At the PBEsol level, Mo3RhPt2 (Pmma) shows a rigidity modulus of 169 GPa and a modulus of elasticity in tension of 429 GPa. According to r2SCAN, Sc4Zr3Ta4C8 (C2/m) has a rigidity modulus of 104 GPa and a modulus of elasticity in tension of 252 GPa.